{"formula": "monoclinic At1 Br1 Mg1", "sg": "C2/m, No. 12", "case": "2D sheet, 1-layer", "xc": "r2SCAN+D4+SOC", "reciprocal of the direction-averaged inverse hole effective mass [m₀]": 0.460}
{"formula": "Li6Sn2SiF18", "sg": "P3", "xc": "HSE06", "remark": "doubtful", "reciprocal of the direction-averaged inverse hole effective mass [m₀]": 6.352}
{"formula": "orthorhombic Bi3 S6 Sb1", "sg": "Cmc2_1, No. 36", "xc": "r2SCAN+D3(BJ)", "reciprocal of the direction-averaged inverse hole effective mass [m₀]": 1.300}
{"formula": "monoclinic Br4 Cs1 S1 Ta1", "sg": "C2, No. 5", "xc": "r²SCAN", "reciprocal of the direction-averaged inverse hole effective mass [m₀]": 1.527}
{"formula": "monoclinic Hg2Mg5CdTe8 (mercury magnesium cadmium telluride)", "sg": "Pm, No. 6", "xc": "PBEsol", "reciprocal of the direction-averaged inverse hole effective mass [m₀]": 0.174, "enthalpy of mixing ΔH_mix from the R3m end members HgCd3Te4 and HgMg3Te4 [meV atom⁻¹]": 1.126}
{"formula": "rhombohedral Al3 As3 In1 Sb1", "sg": "R3m, No. 160", "xc": "PBEsol", "reciprocal of the direction-averaged inverse hole effective mass [m₀]": 0.162, "modulus of rigidity (Hill average) [GPa]": 32.42, "E_Hill [GPa]": 82.83, "elastic stiffness coefficient c11 [GPa]": 110.7, "elastic stiffness coefficient c12 [GPa]": 39.63}
{"formula": "1T-HfSe2", "sg": "P-3m1, No. 164", "case": "2D sheet, 1-layer", "xc": "r2SCAN+D3(BJ)", "reciprocal of the direction-averaged inverse hole effective mass [m₀]": 0.196}
{"formula": "monoclinic Al1 K1 S1 Se1", "sg": "C2, No. 5", "xc": "PBEsol+D3(BJ)", "reciprocal of the direction-averaged inverse hole effective mass [m₀]": 0.953, "enthalpy of mixing ΔH_mix from the C2/c end members KAlS2 and KAlSe2 [meV atom⁻¹]": 3.746}
{"formula": "hexagonal MgZnO2 (magnesium zinc oxide)", "sg": "P-6m2, No. 187", "xc": "PBEsol", "reciprocal of the direction-averaged inverse hole effective mass [m₀]": 1.004}
{"formula": "rhombohedral Ge2 Se1 Te1", "sg": "R3m, No. 160", "xc": "rev-vdW-DF2", "remark": "doubtful: the gap is so narrow that the bands may be inverted", "reciprocal of the direction-averaged inverse hole effective mass [m₀]": 0.301}
{"formula": "tetragonal As4 Be1 Ge2 Zn1", "sg": "I-4, No. 82", "xc": "r²SCAN", "reciprocal of the direction-averaged inverse hole effective mass [m₀]": 0.164}
{"formula": "orthorhombic Cs1 Rb2 S2 Se2 Ta1", "sg": "Fmm2, No. 42", "xc": "LDA", "remark": "doubtful", "reciprocal of the direction-averaged inverse hole effective mass [m₀]": 1.323}
{"formula": "orthorhombic Cd2 Cs2 K1 Mg2 Rb1 Sb4", "sg": "Fmm2, No. 42", "xc": "r²SCAN", "reciprocal of the direction-averaged inverse hole effective mass [m₀]": 0.425, "enthalpy of mixing ΔH_mix from the Pmm2 end members CsRbMgCdSb2 and CsKMgCdSb2 [meV atom⁻¹]": -0.101}
{"formula": "monoclinic C2 Mg1 N4 Zn1", "sg": "P2/m, No. 10", "xc": "r²SCAN", "remark": "doubtful", "reciprocal of the direction-averaged inverse hole effective mass [m₀]": 0.799}
{"formula": "rhombohedral B1 Se1", "sg": "R3m, No. 160", "case": "2D sheet, 1-layer", "xc": "rVV10", "reciprocal of the direction-averaged inverse hole effective mass [m₀]": 0.217}
{"formula": "Ga5P2AsSb2", "sg": "Imm2", "xc": "r2SCAN+rVV10", "reciprocal of the direction-averaged inverse hole effective mass [m₀]": 0.126}
{"formula": "trigonal Ba2SnTe3 (barium tin telluride)", "sg": "P-3m1, No. 164", "xc": "r²SCAN", "remark": "doubtful", "reciprocal of the direction-averaged inverse hole effective mass [m₀]": 0.751}
{"formula": "monoclinic S4 Se2 Ti1 Zr2", "sg": "Cm, No. 8", "xc": "optB88-vdW", "reciprocal of the direction-averaged inverse hole effective mass [m₀]": 0.334}
{"formula": "orthorhombic ZnCdAc4O8 (zinc cadmium actinium oxide)", "sg": "Cmmm, No. 65", "xc": "PBEsol", "remark": "doubtful: it relaxed to a cell whose proportions differ from the given one's by over 8%", "reciprocal of the direction-averaged inverse hole effective mass [m₀]": 0.640, "enthalpy of mixing ΔH_mix from the I4/mmm end members ZnAc2O4 and CdAc2O4 [meV atom⁻¹]": -1.580}
{"formula": "monoclinic As1 Li6 P1 S2 Se6", "sg": "Cm, No. 8", "xc": "r²SCAN", "reciprocal of the direction-averaged inverse hole effective mass [m₀]": 1.147, "enthalpy of mixing ΔH_mix from the Cm end members Li3PSSe3 and Li3AsSSe3 [meV atom⁻¹]": 0.360}
{"formula": "Na2ZrCl6", "sg": "R-3", "case": "sheet, 1 layer", "xc": "r2SCAN+D3(BJ)", "reciprocal of the direction-averaged inverse hole effective mass [m₀]": 5.913}
{"formula": "tetragonal CdSnWO6 (cadmium tin tungsten oxide)", "sg": "P4_2nm, No. 102", "xc": "HISS", "remark": "doubtful", "reciprocal of the direction-averaged inverse hole effective mass [m₀]": 1.951}
{"formula": "monoclinic As1 Cs2 H4 O8 P1", "sg": "C2, No. 5", "xc": "r²SCAN", "remark": "doubtful", "reciprocal of the direction-averaged inverse hole effective mass [m₀]": 5.729}
{"formula": "orthorhombic Ge2 Pb1 Si5", "sg": "Fmm2, No. 42", "xc": "TASK", "reciprocal of the direction-averaged inverse hole effective mass [m₀]": 0.152, "50th-percentile optical transition energy [eV]": 4.125}